First-principles data

## AgCrSe₂ (R3m), (112̄0) slab, slab thickness = 3.8 Å
PBE results
surface energy per unit area: 0.31 J m-2

## Cu₄Zn (I4/m), (110) slab, slab thickness = 8.2 Å
PET-OMat-S (machine-learned potential) results
surface energy per unit area: 1.69 J m-2

## Br₃CsV (P6₃/mmc), (112̄0) slab, slab thickness = 14.9 Å
SevenNet-l3i5 (machine-learned potential) results
remark: not the ground state
surface energy per unit area: 0.07 J m-2

## CoGePtSi (P4mm), (110) slab, slab thickness = 9.3 Å
vdW-DF-C09 results
remark: doubtful: it includes the strain energy of another functional's geometry
surface energy per unit area: 1.26 J m-2